Computed values

ScB3N4 (P-43m) by PET-OMAD-S (machine-learned potential) => volume 7.7 Å³/atom
Ti₂SSe₃ (Pm, monoclinic), uniaxially strained by +1.5% along [100] by rVV10 => lattice constant a 6.111 Å, lattice constant b 3.536 Å, lattice constant c 6.128 Å, density 4.574 g/cm³, mean distance to the nearest neighbour 2.508 Å, shortest distance from Se to its first shell of neighbours 2.569 Å
CaMgLaAg (F4̄3m, cubic) by GGA-PBEsol => elastic Debye temperature 221.3 K
cubic YOH (F4̄3m, cubic) by r2SCAN+D3(BJ) => energy of formation -2.55 eV/atom
AuZn₂Al (I4̄m2, tetragonal) by GGA-PBEsol => lowest optical phonon at the zone centre (negative if imaginary) 100.2 cm⁻¹
MgSiO₃ (R32, rhombohedral) by DFT-LDA => energy of formation -3.06 eV/atom; vs lab value: MgSiO3 (enstatite (orthorhombic), Pbca): formation enthalpy = -1546.8 kJ/mol (298.15 K)
Lu₂S₃ (P2₁/m, monoclinic) by vdW-DF2 => energy of formation -2.20 eV/atom
L12 TiNi₃ by DFT-LDA (remark: without LO-TO splitting) => top optical phonon 289 cm-1
Ba₂GaO₃Cl (P4/nmm, tetragonal), cell parameters taken from Ba₂InO₃Cl by r2SCAN+D3(BJ) (remark: without LO-TO splitting) => top optical phonon 636 cm-1
TlSnGaF6 (P3) by rVV10 => density 5.735 g/cm³, mean distance to the nearest neighbour 2.065 Å, lattice constant a 5.785 Å, mean distance from the Tl site to its 6 nearest neighbours 2.788 Å
Au₃Ag₄ (Immm, orthorhombic), uniaxially strained by +1.2% along [010] by r²SCAN => longest distance from Ag to its first shell of neighbours 2.930 Å, mean transverse strain -0.488 %
CdZn₅S₄Te₂ (Cm, monoclinic) by DD-r2SCANH+SOC => calculated band gap 1.94 eV
InGaPSb (Pmm2, orthorhombic), uniaxially strained by +1.5% along [100] by r²SCAN => calculated smallest direct gap 0.307 eV
Mo₂Ru₃Ni (P6̄m2, hexagonal) by HSEsol => lowest optical phonon at the zone centre (negative if imaginary) 59.53 cm⁻¹
K₂LiAlH₆ (Fm3̄m, cubic), under 1.5 GPa by M06-2X => calculated smallest direct gap 6.670 eV
InGa₄Sb₅ (I4̄m2, tetragonal) by evGW@r2SCAN => calculated smallest direct gap 0.778 eV